| crystal | space group | case | method | result |
|---|---|---|---|---|
| Mg12W6O29N | Cm | - | DFT (PBEsol) | largest atomic spin magnetic moment 0.526 Bohr magnetons |
| trigonal Cu₃YP₂(11-20) surface | P-3m1 | film 7.9 angstroms in thickness | DFT (PBEsol) | E_surf 1.10 J m-2 |